Computed values

1. monoclinic Sc4TaN5 in C2/m, no. 12: r2SCAN+rVV10 magnetic moment 0.00 μB per atom
2. triclinic Ca7Mn(O2)8 in P1, no. 1: r2SCAN0 calculated bandgap energy 6.10 eV
3. LaFe2Ge2 in I4/mmm: DFT (r2SCAN) G 46 GPa, modulus of elasticity 120 GPa
4. CaBi6V4O20 in P-1: r2SCAN+U V/N 14.7 Å^3/atom
5. monoclinic CsAlSe2 in C2/c, no. 15: r2SCAN+rVV10 G 8 GPa, modulus of elasticity 21 GPa
6. hexagonal YAlO3 (yttrium orthoaluminate) in P63cm, no. 185, (10-10) facet: DFT (r2SCAN) surface energy σ 1.05 J m⁻²
7. monoclinic Ag2Zn3 in C2/m, no. 12: DFT (r2SCAN) enthalpy of formation -0.02 eV/atom
8. tetragonal Ba2AuScO4 in P4/mmm, no. 123: HSE06 with spin-orbit coupling where it matters, at 300 K electron density-of-states effective mass (HSE06) 2.08 m0
9. LiSnSbSe3 in P3m1: r2SCAN+rVV10 calculated density 5.50 g/cm^3, formation energy with respect to competing phases 29 meV per atom, E_coh per atom 3.27 eV/atom
10. BaSeO4 in Pnma: hybrid DFT (HSE06) calculated min. direct gap 6.20 eV
11. rhombohedral La6HfO12 in R-3, no. 148: DFT (r2SCAN) magnetic moment 0.11 μB per atom
12. monoclinic GaCrO3 in C2/c, no. 15: DFT (r2SCAN) V/N 10.5 Å^3/atom
13. tetragonal SrLa4ON4 in I4/mmm, no. 139: hybrid DFT (HSE06) calculated min. direct gap 1.04 eV, calculated band gap in the presence of spin-orbit coupling 0.85 eV
14. tetragonal ordered Ga0.75Al0.25P in I-42m, no. 121, Li substitutional on Ga: the study of a defect (r2SCAN, against HSE06's band edges, with one trapped carrier's self-interaction removed) defect formation energy for a midgap Fermi level, minimized over the allowed atomic chemical potentials 1.54 eV
15. monoclinic PbCu2HgTeSe3 in Cm, no. 8: r2SCAN+rVV10 enthalpy of formation -0.21 eV/atom
16. La4ZnSe3 in I4/mmm: r2SCAN+rVV10 enthalpy of formation -1.77 eV/atom
17. LaTiO2N in I212121, (103) surface: DFT (r2SCAN) ionisation energy 4.72 eV
18. monoclinic Cu2Al2Te3Se in C2, no. 5: hybrid DFT (HSE06) calculated min. direct gap 2.06 eV, calculated band gap in the presence of spin-orbit coupling 1.91 eV, calculated density 5.10 g/cm^3, formation energy with respect to competing phases 13 meV per atom
19. monoclinic BiO2 (bismuth dioxide) in C2/c, no. 15, atoms: as cut, against: InP: G0W0 from r2SCAN calculated G0W0 band gap 2.15 eV [measured: optical gap 2.0 eV (monoclinic, powder, UV-Vis diffuse reflectance)]
20. orthorhombic Sb2O2(SO3) in Aem2, no. 39: r2SCAN+rVV10 magnetic moment 0.00 μB per atom
21. hexagonal Cs2S2O6 (cesium dithionate) in P63mc, no. 186: DFT (r2SCAN) Wulff shape flatness 1, area-weighted mean surface energy from the Wulff construction 0.18 J m⁻²
22. orthorhombic Ba2MnO4 in Pnma, no. 62: DFT (r2SCAN) compression modulus 72 GPa
23. rhombohedral TiVC2 in R-3m, no. 166: DFT (PBEsol) calculated density 5.51 g/cm^3, formation energy with respect to competing phases 20 meV per atom, density of states at the Fermi level 0.39 per eV per atom
24. monoclinic LiH2SeI in P21, no. 4: the RPA on parting layers (on PBEsol's orbitals, with r2SCAN+D4's spacing and relaxation) E_exf (RPA) 7.7 meV Å⁻²